First-principles data

Calculations on the etch step (*O)SiF3 + HCl(g) → *OH + SiClF3(g) (HCl breaking the last Si-O back bond; once the site has reacted with 1 HF) on α-quartz SiO2(0001) at a coverage of 9.7 F nm⁻² (1.44 nm² cell) with transition-state theory on r2SCAN+rVV10 (remark: this method missed its lab check on barriers; a higher saddle may lie on the way) yield a log10 of the rate of crossing the barrier in s⁻¹ (from the gas at 1 Torr, per free site, 25 °C) of -20.6, a log10 of the rate of crossing the barrier in s⁻¹ (from the gas at 1 Torr, per free site, 250 °C) of -11.0, a log10 of the rate of crossing the barrier in s⁻¹ (from the gas at 1 Torr, per free site, 600 °C) of -5.8, a log10 of the rate constant of crossing the barrier in s⁻¹ (from the adsorbed state, 25 °C) of -15.0 and a log10 of the rate constant of crossing the barrier in s⁻¹ (from the adsorbed state, 250 °C) of -4.2.
Calculations on an O atom (bonded to 2 Ga and 1 Zn; 2.92 Å from the defect) at an O vacancy (charge 0; the missing O was bonded to 2 In and 1 Ga; nearest metals In at 2.4 Å, In at 2.5 Å, Ga at 3.1 Å, Ga at 3.4 Å and In at 3.5 Å) in amorphous InGaZnO4 of low density (5.24 g/cm³) with HSE06 on r2SCAN geometries (remark: such values missed their lab check; a learned potential made the glass) yield a quadrupole coupling C_Q of ¹⁷O of 4.69 MHz.
Calculations on O-site N neighboring Hf-site Si in monoclinic hafnium(IV) oxide (P21/c) (charge -1, at a 4-fold site of O, C1 symmetry, local vibrational mode: the highest of 2, mainly a stretch of O-Si) with HSE06 at r2SCAN's lattice (remark: its lab check passed, but had no case like this) yield a harmonic wavenumber of 882 cm-1.
Calculations on symmetric [1-100] tilt GB on the (11-21) plane in hcp Ru with r2SCAN meta-GGA (remark: not checked against measurements) yield a work of separation of 6.13 J/m².
Calculations on the reaction Si-H* + RuCpEt(CO)2 → Si-Ru(C5H5)(CO)2* + C2H6 (RuCpEt(CO)2 = dicarbonyl(cyclopentadienyl)(ethyl)ruthenium) on dimerized Si(100)-(2×1) surface saturated with one H atom per dimer atom (1.18 nm² cell, gas at 10 Pa) with transition-state theory on HSE06-D3(BJ)//r2SCAN+rVV10 (remark: r2SCAN+rVV10 missed its lab check on sticking probabilities; a lower path may exist; with estimated vibrations) yield a log10 of the rate constant of the reaction from the adsorbed state in s⁻¹ (250 °C) of -5.4.
Calculations on Mo(111) with one Mo atom 5.2 Å below the surface replaced by F (F relaxes off the site) with rev-vdW-DF2 yield a height of F above the clean surface's top atoms of -4.66 Å, a displacement of F from the lattice site of 1.06 Å, a distance from F to the nearest Mo of 2.20 Å, a Bader charge of F of -0.78 e and a largest displacement of a host atom of 0.09 Å.
Calculations on S solute at the Σ13 (510)/[001] symmetrical tilt grain boundary of fcc Cu (one solute atom per 0.98 nm²) with r2SCAN meta-GGA (remark: this method missed its lab check) yield a segregation energy from a substitutional site in bulk Cu (negative if bound) (most stable site) of -1.09 eV.